Computed values

compound & system & method & remark & ETS relative to the separated reactants [eV] & ETS − EIS, with the adsorbed state as initial state (IS) [eV] & transition-state energy difference between the inhibited and uninhibited surfaces (inhibited − uninhibited, each at its best site) [eV] & reaction energy with the products still adsorbed, referenced to the separated reactants [eV] & net reaction energy with reactants and products at infinite separation [eV] \\
\hline
methylated amorphous SiO2 as a model for SiOCH, with 2.8 Si–CH3 nm⁻² and 1.4 OH nm⁻² & reaction O-H* + RuCpEt(CO)2 → O-RuEt(CO)2* + CpH (RuCpEt(CO)2 = dicarbonyl(cyclopentadienyl)(ethyl)ruthenium) at a full inhibitor layer of (dimethylamino)trimethylsilane (bound by SiMe3(NMe2) + H* → SiC3H9* + C2H7N; 0.7 per nm²), 1.45 nm² surface unit cell & ωB97M-V//r2SCAN+rVV10 & not checked against measurements; one patch of a glass that a learned potential made; the slab may have a lower form & 1.33 & 2.02 & 0.50 & 0.70 & 1.81 \\